crystal, symmetry, method, valence spin splitting [meV], valence spin splitting coefficient α [eV Å], conduction spin splitting [meV], conduction spin splitting coefficient α [eV Å]
Ca2CdO3, Immm, r2SCAN + spin-orbit coupling, 0.00, 0.00, 0.00, 0.00